Computed values

r²SCAN+rVV10//rev-vdW-DF2 predicts that CH2C(O)CHC(CH)O adsorbed on Rh(111) (remark: the same calculation in rev-vdW-DF2 missed its lab check; the slab's lower magnetic state isn't used) has a formation energy relative to CH4(g), H2O(g) and H2(g) of 6.03 eV.
RPBE//rev-vdW-DF2 predicts that cyclo[C(CH(CH3)2)CHCC(CH3)(O)CHCH] adsorbed on Ru(10-15) (remark: the same calculation in rev-vdW-DF2 missed its lab check) has a formation energy relative to CH4(g), H2O(g) and H2(g) of 11.28 eV.
r²SCAN+rVV10//rev-vdW-DF2 gives adsorbed SiHCl2 on CoSi(100) (mixed Co/Si termination, Cl precoverage 8.5 nm⁻²) (supercell area of 1.17 nm²) (remark: the same calculation in rev-vdW-DF2 missed its lab check on clean surfaces; the surface itself rearranges; the energy of spin polarization is rev-vdW-DF2's; the layer rearranges into a higher form than its reference, and a lower one may exist; the slab's lower magnetic state isn't used) a formation energy relative to HCl(g), SiH4(g) and H2(g) of -0.71 eV and a ΔE_ads relative to the clean surface (positive = weaker adsorption) of 2.70 eV.
HSE06 predicts that V_O defect in the interface region of Al2O3 on GaN(0001) (0.8 Å into the amorphous Al2O3 from interface 1, the Ga face, (0001), of GaN against Al2O3, at a site bonded to 2 Al + 1 Ga, Fermi level at the VBM of GaN, against O2 molecules) (remark: one site in one model; a lower structure may be missing; not checked against measurements) has a formation energy, charge state +2 of 1.06 eV.